Formula, System, Theory, Remark, Result
ferroelectric orthorhombic (Pca2_1) ZrO2 with 1.56% uncompensated oxygen vacancies (per O site), "stress-free, Zr32O63 cell, uniform polarization reversal through the tetragonal structure", PBEsol, not checked against measurements, "ferroelectric switching barrier 41.3 meV per formula unit; ΔE(reversed − initial), same dopant site occupancy 0.1 meV per formula unit; Ps = ΔP/2 along the c axis 55.4 μC/cm2"
CH3C(O)OOH + SnH3(SiH3) → CH3COOH + SnH3(OSiH3) (in water), "undissociated molecules at 1 mol/L in pure water, no explicit solvent", ωB97M-V/SMD//B3LYP-D4, checked against only a few measurements, ΔG at 25 °C -424.2 kJ/mol; Eel(products) − Eel(reactants) -428.7 kJ/mol
amorphous InGaZnO4 (cooled at 3 K/ps), "O atom (bonded to 1 In and 2 Ga at 1.88 to 2.08 Å), defect-free, quenched sample 8", r²SCAN, such values missed their lab check; a learned potential made the glass, ¹⁷O quadrupole coupling C_Q (eQV_zz/h) 5.51 MHz; asymmetry ηQ of the quadrupole coupling tensor 0.20
isolated neutral S–Br atom pair, "lowest electronic state found, relative to the separate atoms", scalar-relativistic Hartree-Fock, not checked against measurements, E_int at R = 0.5 Å 1129.8 eV; E_int at R = 0.6 Å 627.4 eV; E_int at R = 0.7 Å 376.7 eV; E_int at R = 0.8 Å 242.7 eV; E_int at R = 0.9 Å 162.7 eV; E_int at R = 1 Å 109.3 eV